KNaGeAs2 (#46), biaxially strained by -1.5% in the (001) plane
functional: PET-OMAD-S+D3(BJ) (machine-learned potential)
average volume per atom: 25.5 A^3/atom